DFT results

diamond cubic Si [Fd-3m], Zn on Si's site next to interstitial F, charge 0, spin 1/2, about Cs symmetry, nucleus: Si with 3 Si at 2.32 to 2.34 Å and 1 Zn at 2.51 Å, with the most spin by r2SCAN on HSE06 geometries => net spin within the atom's Voronoi cell 0.280 electrons
a free-standing (111) film of 5 cation layers cut from polar orthorhombic (Pca21) ZrO2, polar axis c, with 1 NH3 taken up on each face per 46 Å² cell by r2SCAN+rVV10 (remark: the same calculation in HSE06 missed its lab check; sensitive to the arrangement of H; the k-mesh can miss a band edge) => ionisation energy from the bulk band edge (polarisation's positive face) 5.34 eV, ionisation energy from the bulk band edge (polarisation's negative face) 6.75 eV
carbon [Fd-3m], in compression along [111], other stresses relaxed by DFT (r2SCAN) => smallest eigenvalue ρv² of the acoustic tensor under 26% compressive strain 200.9 GPa
ordered Hf0.5Zr0.5O2 [P2_1], Ge_Hf, an ordered alloy, with the pure elements as reservoirs by rev-vdW-DF2 with HSE06 band edges (remark: not checked against measurements) => E_form (E_F at midgap) 6.75 eV, defect charge state q (E_F at midgap) 0.00 e
monoclinic (P21/c) HfO2 with In on 6.25% of the cation sites and Ta on 6.25% of the cation sites, stress-free, one quasi-random Hf28In2Ta2O64 cell by DFT (PBEsol) (remark: not checked against measurements) => mean optical dielectric constant 5.01
the 180° domain wall on (110) in polar orthorhombic (Pca21) HfO2, with the tetragonal pattern reversed and the polar layers in register by LDA on r2SCAN+rVV10 geometries (remark: not checked against measurements; the true top may be higher) => coherent wall-motion barrier per step with O passing through the cation plane 51.3 mJ/m²
O vacancy in amorphous In–Ga–O with a cation ratio In:Ga of 1:1, 180-atom sample no. 6 by HISS (remark: a learned potential made the glass; not checked against measurements) => long-range diffusion barrier relative to the most stable site, q = +2 1.72 eV
otherwise bare InP(001)-(2×4) with surface heterodimers, reaction H* + H* → H2(g) (recombinative desorption) at the two atoms of one dimer (In-H and P-H), 2.77 nm² cell by rev-vdW-DF2//r2SCAN+rVV10 (remark: r2SCAN+rVV10 missed its lab check on barriers) => activation energy 1.29 eV, reverse barrier from the adsorbed products 1.12 eV
Ti(OMe)4 adsorbed on bare α-Al2O3(0001), coverage 0.73 per nm², intact by r2SCAN+rVV10 => shortest interfacial Ti-O bond, adsorbate Ti to substrate O 2.16 angstrom, shortest interfacial O-Al bond, adsorbate O to substrate Al 1.80 angstrom, largest Δr(Ti–O) upon adsorption 0.247 angstrom, largest Δr(C–O) upon adsorption 0.033 angstrom
dissociative attachment process e + InBr3(C2H4) → Br + InBr2(C2H4)⁻ in the gas phase by r2SCAN-D4//ωB97X-D3(BJ) (remark: not checked against measurements) => reaction threshold energy from thermochemistry at 0 K 0.31 eV
free-standing ML TiS3 with Ti incorporated on an interior S lattice site by r2SCAN+rVV10 => lowest-energy charge state for a mid-gap Fermi level 1 e
amorphous In-Zn oxide (In:Zn = 1:3), O atom (neighbours Zn at 2.02 Å (which has 4 O), Zn at 2.04 Å (4 O), In at 2.13 Å (5 O), In at 2.57 Å (6 O), In at 2.62 Å (5 O); 1.77 Å from the defect) at an O vacancy (charge +2; the missing O was bonded to 3 In and 1 Zn; nearest metals In at 2.0 Å, In at 2.2 Å, In at 2.6 Å, Zn at 2.8 Å and Zn at 2.9 Å) by DFT (r2SCAN) (remark: such values missed their lab check; a learned potential made the glass; includes a lasting rearrangement of the glass) => ¹⁷O quadrupole coupling C_Q (eQV_zz/h) -3.65 MHz, electric-field-gradient (EFG) asymmetry η 0.64
W(110)-supported Mo5 cluster, lowest form found, unreacted with the surface by RPBE (remark: the same calculation in r2SCAN+rVV10 missed its lab check) => average adatom–adatom binding energy per atom of the cluster, isolated-adatom reference (positive = attractive) 0.22 eV, adatom detachment energy (one atom, final state an isolated adatom) 0.22 eV, formation energy per atom relative to the bulk metal 0.38 eV, E_bind per atom, free-atom reference (positive = stable) 5.27 eV, energy to split into supported clusters of 3 and 2 atoms 0.57 eV
elementary step *SiI3OC(CH3)(CHC(CH3)(O)) → *acac + *SiI3 over IrSi(011) (Si-terminated, cell with b < a < c), acac: acetylacetonate by RPBE//rev-vdW-DF2 (remark: not checked against measurements; a lower, chelated state may have been missed) => ΔE of reaction with adsorbates at infinite separation -0.73 eV
As on Ga's site with added H near the interface of Al2O3 on As-terminated In0.5Ga0.5As(001), 8.3 Å into the In0.5Ga0.5As from interface 1, the upper As-terminated (001) face of In0.5Ga0.5As against Al2O3 by hybrid DFT (HSE06) (remark: one site in one model; the passivant doesn't stay bonded at the defect; not checked against measurements) => binding energy (positive if bound) relative to interstitial H 9.1 Å into the In0.5Ga0.5As (Fermi level at the VBM of In0.5Ga0.5As) 0.24 eV, binding energy (positive if bound) relative to interstitial H 9.1 Å into the In0.5Ga0.5As (Fermi level at mid-gap of In0.5Ga0.5As) 0.71 eV, binding energy (positive if bound) relative to interstitial H 9.1 Å into the In0.5Ga0.5As (Fermi level at the CBM of In0.5Ga0.5As) 0.90 eV
polar orthorhombic (Pca21) ZrO2 with La on 6.25% of the cation sites, Ti on 3.12% of the cation sites and compensating vacancies on 1.56% of the O sites, stress-free, one quasi-random Zr29La2TiO63 cell, uniform polarization reversal with the polar and spacer layers swapping roles by r2SCAN+rVV10 => volume per cation site (TS) 34.48 Å3, calculated VBM–CBM gap (at the transition state) 3.61 eV
TaPbSe2 [P-6m2], r2SCAN structure by r2SCAN + Boltzmann transport with a constant mean free path (remark: this method missed its lab check; the lattice has imaginary phonons at 295 K in one or more functionals; so anisotropic that a polycrystal's value can lie far from the mean) => apparent carrier density 1/(e·abs(⟨R_H⟩)) at 295 K 1.36 ×10²² cm⁻³, Hall mobility per nm of mean free path at 295 K 2.36 cm²/(V s)
amorphous Si3N4 with surface densities of 4.3 NH2 and 4.3 NH per nm², tetrakis(dimethylamido)hafnium adsorbed on a full inhibitor layer of 2,2,6,6-tetramethyl-3,5-heptanedione (enol) (bound by Hthd + NH2* → C11H19O2* + NH3; 1.7 per nm²), 1.16 nm² cell, gas at 10 Pa by transition-state theory on rev-vdW-DF2//r2SCAN+rVV10 (remark: not checked against measurements; one patch of a glass that a learned potential made; the slab has a lower form; with estimated vibrations) => log10 of the equilibrium fractional coverage by the intact molecule at 250 °C, ignoring reactions -10.4
electron-attachment-induced OAc loss from gas-phase Mn(OAc)2 giving Mn(OAc)⁻ by r2SCAN-D4//ωB97X-D3(BJ) (remark: not checked against measurements) => reaction threshold energy from thermochemistry at 0 K 3.92 eV
hexagonal MoSi2(10-11) surface (Si-terminated) containing one Cu-on-Mo point defect at a depth of 1.2 Å by rev-vdW-DF2 (remark: this method missed its lab check on pure metals) => substitution energy of Cu for Mo relative to bulk Cu and bulk Mo 1.92 eV, impurity segregation energy, E(this site) − E(same site type 4.6 Å deep) -0.81 eV
adsorbed zinc cluster of 5 atoms on the clean Ti-terminated TiN(111) surface, unreacted with the surface by RPBE (remark: the same calculation in r2SCAN+rVV10 missed its lab check; a larger cell may hold a lower, longer shape; the slab's magnetism may be an artefact) => energy of the heaped or upright form less the flat-lying form 0.86 eV
one K atom on suspended single-layer 1T-HfS2 with a closest-spaced pair of V_S, one per face by rev-vdW-DF2 on r2SCAN+rVV10 geometries (remark: not checked against measurements) => permeation barrier across the sheet, referenced to the landing site 2.68 eV
gaseous MoCl(CO)2⁺, triplet, cation of: dicarbonylchloromolybdenum by ωB97M-V//ωB97X-D3(BJ) (remark: the singlet is spin-contaminated, so the true gap is probably about twice this; a ground state's spin is unsure) => triplet-to-singlet electronic energy change 0.27 eV
bare Cu(111), surface Cu atom (bonded to 9 Cu, and to Mo of the adsorbate; 0.1 Å below the adsorbate-free surface's top heavy atom; one of 2 alike) beside the adsorbed product of the step MoO2Cl* → MoO2* + Cl* (earlier: MoO2Cl2 dissociates at its bond to Cl), coverage 1.14 per nm² by RPBE ΔSCF on r2SCAN+rVV10 geometries (remark: its lab check passed, but had no case like this; the product may have lower forms) => copper 2p3/2 electron binding energy below the Fermi level after calibration against a single experimental peak 932.95 eV, Cu 2p3/2 core-level shift with respect to the substrate line 0.14 eV
MeCHO adsorbed on bare Co(0001), coverage 1.19 per nm², intact by r2SCAN+rVV10 => shortest interfacial O-Co bond, adsorbate O to substrate Co 2.02 angstrom, shortest interfacial C-Co bond, adsorbate C to substrate Co 1.99 angstrom, largest Δr(C–O) upon adsorption 0.166 angstrom, largest Δr(C–H) upon adsorption -0.023 angstrom, largest change in C–C bond distance upon adsorption 0.000 angstrom
silicon–indium neutral-atom pair in isolation, lowest electronic state found, positive if the In end is positive by scalar-relativistic r2SCAN => dipole moment at R = 0.6 Å 3.08 D, dipole moment at R = 0.7 Å 1.06 D, dipole moment at R = 0.8 Å 1.58 D, dipole moment at R = 0.9 Å 1.03 D, dipole moment at R = 1 Å -0.12 D, dipole moment at R = 1.1 Å 0.05 D
H⁺ fragment ion production via e⁻ + ZrH3Cl → ZrH2Cl + H⁺ + 2e⁻ in the gas phase by PBE0-D3(BJ)//ωB97X-D3(BJ) (remark: not checked against measurements; a structure keeps a stray imaginary mode) => reaction threshold energy from thermochemistry at 0 K 16.56 eV
adsorbed SiH2Cl2 on CoSi(100) (mixed Co/Si termination, Cl precoverage 8.5 nm⁻²), 1.17 nm² cell by rev-vdW-DF2 (remark: this method missed its lab check on clean surfaces; the surface itself rearranges; it may split as it lands; an adsorbed state may be short-lived; it binds differently on the clean surface) => change in adsorbate binding energy from the clean surface (positive = weakened, negative = strengthened) 1.35 eV
reactant complex (RC) for the ligand-exchange reaction NbBr5 + Al(CH3)3 → Nb(CH3)Br4 + Al(CH3)2Br in the gas phase, singlet by r2SCAN-D4//ωB97X-D3(BJ) (remark: not checked against measurements) => enthalpy relative to the separated reactants at 298 K -26.1 kJ mol⁻¹
hydroxylated α-cristobalite SiO2(101) (4.9 OH/nm², single silanols), etch step (*O)3SiH + HCl(g) → (*O)3SiCl + H2(g) (HCl replacing H), 1.63 nm² cell by HSE06-D3(BJ)//r2SCAN+rVV10 with a ωB97M-V cluster correction (remark: r2SCAN+rVV10 missed its lab check on barriers) => E(TS) − E(adsorbed reactants) 1.93 eV, TS energy relative to isolated reactants 1.44 eV, reverse barrier from the adsorbed products 2.44 eV
dissociative electron ionisation of isolated Au(NH3) (products: Au, NH3⁺, 2 e⁻) by r2SCAN-D4//ωB97X-D3(BJ) (remark: not checked against measurements) => reaction threshold energy from thermochemistry at 0 K 10.66 eV
clean Ru(0001), reaction HfCp2Cl2 → C10H9Cl2Hf* + H* (by C-H scission; HfCp2Cl2 = dichlorobis(cyclopentadienyl)hafnium) at a full inhibitor layer of acetic acid (bound by AcOH → C2H3O2* + ½ H2; 7.6 per nm²), 1.57 nm² cell, gas at 10 Pa by transition-state theory on rev-vdW-DF2//r2SCAN+rVV10 (remark: not checked against measurements; a surface atom is drawn up, over an unknown barrier; from a constrained structure, not a true saddle; the final products' energy is unknown; with estimated vibrations) => base-10 logarithm of the per-site net rate in s⁻¹ at 150 °C, assuming no competing reactions -69.6, base-10 logarithm of the per-site net rate in s⁻¹ at 250 °C, assuming no competing reactions -56.6, base-10 logarithm of the per-site net rate in s⁻¹ at 350 °C, assuming no competing reactions -47.8